Computed values

formula  space group  method  result
Ag2Sr5O8  I4/mmm, tetragonal  r2SCAN meta-GGA  ε∞ 4.54; ionic part of the relative permittivity 8.97; refractive index 2.13; linear birefringence 0.317; reflectivity below the band gap 0.131; αe 29.0 Å³ per formula unit
Tm2V2O7  Fd-3m  r2SCAN+U and HSE06  ε∞ 5.49; ionic part of the relative permittivity 117; refractive index 2.34; linear birefringence 0.000; reflectivity below the band gap 0.161; αe 17.4 Å³ per formula unit
Ag2BaSiS4  I222, orthorhombic  HSE06 hybrid DFT  ε∞ 5.31; refractive index 2.30; linear birefringence 0.152; reflectivity below the band gap 0.156; αe 26.1 Å³ per formula unit
CrGaF5  Immm, orthorhombic  HSE06 hybrid DFT  ε∞ 2.17; refractive index 1.47; linear birefringence 0.012; reflectivity below the band gap 0.037; αe 6.04 Å³ per formula unit
IrVGe  F-43m, cubic  HSE06 hybrid DFT  ε∞ 20.9; refractive index 4.57; linear birefringence 0.000; reflectivity below the band gap 0.411; αe 10.1 Å³ per formula unit
GaAlTeO6  P42nm  r2SCAN meta-GGA  ε∞ 3.79; ionic part of the relative permittivity 7.03; refractive index 1.95; linear birefringence 0.077; reflectivity below the band gap 0.103; αe 10.3 Å³ per formula unit
Al10PtBa3O20  C2/m, monoclinic  r2SCAN meta-GGA  ε∞ 3.19; ionic part of the relative permittivity 6.72; refractive index 1.79; linear birefringence 0.047; reflectivity below the band gap 0.080; αe 42.8 Å³ per formula unit
CuBaSeF  P4/nmm, tetragonal  HSE06 hybrid DFT  ε∞ 5.03; refractive index 2.24; linear birefringence 0.334; reflectivity below the band gap 0.147; αe 11.2 Å³ per formula unit
SnCr2ZnO6  R3, rhombohedral  HSE06 hybrid DFT  ε∞ 4.60; refractive index 2.14; linear birefringence 0.024; reflectivity below the band gap 0.133; αe 13.7 Å³ per formula unit
AgCN4H4  P-1, triclinic  HSE06 hybrid DFT  ε∞ 3.37; refractive index 1.84; linear birefringence 0.436; reflectivity below the band gap 0.087; αe 9.84 Å³ per formula unit
HgCuSeCl  Pbam, orthorhombic  HSE06 hybrid DFT  ε∞ 5.92; refractive index 2.43; linear birefringence 0.276; reflectivity below the band gap 0.174; αe 14.3 Å³ per formula unit
Ho2Ge2O7  P41212, tetragonal  r2SCAN meta-GGA  ε∞ 3.50; ionic part of the relative permittivity 7.17; refractive index 1.87; linear birefringence 0.012; reflectivity below the band gap 0.092; αe 15.4 Å³ per formula unit